First-principles data

crystal; case; functional; remark; initial-state chemical shift of the Ga 1s binding energy from its mean in the defect-free film [eV]; initial-state gallium 1s core-electron binding energy minus that of the same atom without the defect [eV]
amorphous 1:2:1 indium-gallium-zinc oxide; "Ga atom (bonded to 5 O; 2.41 Å from the defect) at interstitial H (charge -1; as a hydroxyl; nearest metals Ga at 2.4 Å, Ga at 2.4 Å, In at 2.8 Å, Ga at 2.9 Å and Ga at 3.0 Å)"; r²SCAN; "not checked against measurements; a learned potential made the glass; it may ionize in a larger cell; metals trap two of the electrons, and in HSE06 such forms are almost never as stable as charge +1; includes a lasting rearrangement of the glass; without the cell's charged background, about 0.2 eV higher per unit of positive charge; with the core hole its sign may differ"; 0.19; 0.26
amorphous Ga-Zn oxide (Ga:Zn = 5:1); "Ga atom (neighbours O at 1.85, 1.88, 1.90 and 1.94 Å; nearest metal Ga at 2.87 Å; 3.09 Å from the defect) at interstitial H (charge +1; as a hydroxyl; nearest metals Ga at 2.4 Å, Zn at 2.5 Å, Ga at 3.0 Å, Ga at 3.1 Å and Ga at 3.2 Å)"; r²SCAN; "not checked against measurements; a learned potential made the glass; without the cell's charged background, about 0.2 eV higher per unit of positive charge; with the core hole its sign may differ"; 0.42; 0.58